Computed values

MoBr/Mo3Si(110) (Si-terminated, Si precoverage 14.8 nm⁻²), 1.35 nm² surface supercell by rev-vdW-DF2 (remark: the surface itself rearranges; the layer has a lower arrangement that the search missed) => shortest bond from adsorbate Mo to surface Si 2.40 Å, shortest bond from adsorbate Mo to surface Mo 3.27 Å, Mo-Br bond length within the adsorbate 2.45 Å
MoBr3 bound to the silicon-terminated (10-11) face of hexagonal-phase MoSi2 by rev-vdW-DF2 (remark: the surface itself rearranges; some starts fell apart, so it may be short-lived) => shortest bond from adsorbate Mo to surface Si 2.30 Å, shortest bond from adsorbate Mo to surface Mo 2.77 Å, shortest bond from adsorbate Br to surface Mo 2.65 Å, shortest bond from adsorbate Br to surface Si 2.38 Å, longest Mo-Br bond length within the adsorbate 2.87 Å